formula & symmetry & case & theory & remark & result \\
\hline
LiAsP3O10H & C2 & - & revPBE & - & conduction-band effective mass 0.80 mₑ \\
AlGe$_{2}$TaO$_{6}$ & P4/mmm, tetragonal & pressurized to 10 GPa & HSE06@PBE & - & computed smallest direct gap 2.338 eV \\
Hf$_{2}$CN & Pmmn, orthorhombic & ε$_{biax}$ = -0.8% in the (100) plane & PBE & - & atomic volume 12.1 Å3/atom \\
WTe$_{2}$ & - & 2D form & RPBE & without LO-TO splitting & highest phonon wavenumber at q = 0 (without LO–TO splitting) 235 cm-1 \\
TlGeI3 & Pm-3m & - & LDA & without LO-TO splitting & highest phonon wavenumber at q = 0 (without LO–TO splitting) 112 cm-1 \\
ordered Hf$_{0.5}$Ti$_{0.5}$O$_{2}$ & Pc, monoclinic & - & PBE & - & average Ti-site bond length (7 nearest neighbors) 2.140 angstrom \\
SnReSeTe$_{3}$ & P3m1, trigonal & - & rev-vdW-DF2 & - & atomic volume 27.1 Å3/atom \\
cubic BaZrO$_{3}$ & Pm$\bar{3}$m, cubic & P4mm starting geometry & r²SCAN & - & total-energy difference E − E_Pm$\bar{3}$m 0.00 meV atom⁻¹ \\
Sc$_{2}$GeSiO$_{7}$ & Cm, monoclinic & ε$_{biax}$ = -1.6% in the (001) plane & PBEsol & - & a-axis length 6.359 angstrom; b-axis length 8.467 angstrom; unit-cell edge length c 4.886 angstrom; theoretical density 3.900 g/cm3; average nearest-neighbor distance ⟨d$_{NN}$⟩ 1.749 angstrom; smallest first-neighbour distance of silicon 1.602 angstrom \\
rhombohedral AlCr$_2$NbSe$_6$ & R3 & (0001) plane strained biaxially by +1.5%, remaining dimensions unchanged & PBEsol & - & net magnetic moment μ 0.40 Bohr magnetons per atom \\
ZrVC$_{2}$ & P4/mmm, tetragonal & - & PBE & - & density of electronic states g(E) within roughly 0.2 eV on either side of the Fermi level 0.493 states/eV per atom; average electron speed at the Fermi level 3.922 10⁵ m/s \\
B11 ZrAg & P4/nmm & -1.5% biaxial strain in the (100) plane, other dimensions held & PBEsol & without LO-TO splitting & highest phonon wavenumber at q = 0 (without LO–TO splitting) 223 cm-1 \\